Simulation summary

Task: estimate the DFT-r2SCAN result for CsAuZnSe2 (Cmme) (+3.38% shear strain between [001] and [100]) (remark: without LO-TO splitting).
Answer: ω_max(Γ) 227 cm⁻¹

Task: estimate the DFT-PBEsol result for Ti4TaCu3 (P4/mmm) (remark: doubtful).
Answer: D(E) averaged from about 0.2 eV below to about 0.2 eV above EF 1.255 states/eV per atom

Q: What does DFT-HSE06 give for RbCO3 (R-3c)?
A: The calculated Eg is 0.00 eV.

Q: What does M06-SX give for Cd2Zn2STe3 (Pm) (on the lattice of Hg2Zn2STe3)?
A: The calculated Eg is 0.90 eV.

Q: What does rev-vdW-DF2 give for rhodium monophosphide (RhP) (Pnma)?
A: The average volume per atom is 14.3 Å³/atom.

Task: estimate the DFT-PBEsol result for SrNi2Si2 (I4/mmm) (-2.4% biaxial strain in the (001) plane) (remark: without LO-TO splitting).
Answer: ω_max(Γ) 369 cm⁻¹

Q: What does r²SCAN+D3(BJ) give for ScHBr2 (P6_3/mmc)?
A: The E_f is -1.68 eV/atom.

Task: estimate the r²SCAN+D3(BJ) result for Ti2AlC (R3m).
Answer: average volume per atom 13.6 Å³/atom

Q: What does HISS+SOC give for BaMg2AgAl (I4mm)?
A: The calculated Eg is 0.00 eV.

Task: estimate the TPSS result for TaInS2 (P-6m2) (+2.4% uniaxial strain along [0001], other dimensions held) (remark: doubtful).
Answer: strain energy per atom 4.600 meV/atom

Task: estimate the M05-2X result for ordered Zn0.25Cd0.25Hg0.5Se0.25Te0.75 (Pmm2).
Answer: calculated Eg 3.03 eV

Task: estimate the vdW-DF3-opt1 result for Ag3PSe4 (Pmn21) (remark: doubtful: it includes the strain energy of another functional's geometry).
Answer: E_f -0.05 eV/atom

Task: estimate the DFT-HSE06 result for MgNbPt2 (Cmmm).
Answer: average volume per atom 15.7 Å³/atom

Task: estimate the DFT-HSE06 result for Co3Al2Ge (Cmmm) (on the lattice of Co3Ga2Ge).
Answer: magnetic moment per atom 0.38 μB per atom

Task: estimate the DFT-r2SCAN result for Ta4NbW (C2/m) (+0.8% biaxial strain in the (010) plane).
Answer: largest Nb–ligand distance in the first coordination shell 2.848 Å and out-of-plane strain normal to (010) -0.798 %

Q: What does PET-OMat-S (machine-learned potential) give for CuHg2BS4 (I-4) (+0.75% uniaxial strain along [100]) (remark: without LO-TO splitting)?
A: The ω_max(Γ) is 584 cm⁻¹.

Q: What does r²SCANh give for CdSnZn2Te4 (I-4) (+1.5% uniaxial strain along [001], other dimensions held)?
A: The calculated direct band gap is 1.931 eV, the strain energy per atom is 1.064 meV/atom and the uniaxial stress σ (positive in tension) is 0.665 GPa.

Q: What does DFT-HSE06 give for HfTiNS (R3m)?
A: The D(E) averaged from about 0.2 eV below to about 0.2 eV above EF is 0.482 states/eV per atom and the mean Fermi speed is 5.177 10⁵ m/s.

Task: estimate the HSEsol result for RuPtAl2 (P4/mmm) (remark: without LO-TO splitting).
Answer: ω_max(Γ) 347 cm⁻¹

Q: What does DFT-HSE06 give for Ba3PbTa2O9 (P-3m1)?
A: The frequency of the lowest Γ-point optical mode (negative values denote imaginary frequencies) is -100.5 cm⁻¹.

Q: What does DFT-PBEsol give for RbMg4Sb3 (P4/mmm)?
A: The frequency of the lowest Γ-point optical mode (negative values denote imaginary frequencies) is 42.31 cm⁻¹.

Q: What does DFT-HSE06 give for GaBP2 (P3m1) (-3% biaxial strain in the (0001) plane)?
A: The out-of-plane strain normal to (0001) is 0.821 %.

Task: estimate the DFT-HSE06 result for Pb2Cd2S3Se (R-3m).
Answer: E_f -0.59 eV/atom

Q: What does HSE12s give for Cr3N (P6_322) (-3% biaxial strain in the (0001) plane)?
A: The frequency of the lowest Γ-point optical mode (negative values denote imaginary frequencies) is -115.3 cm⁻¹.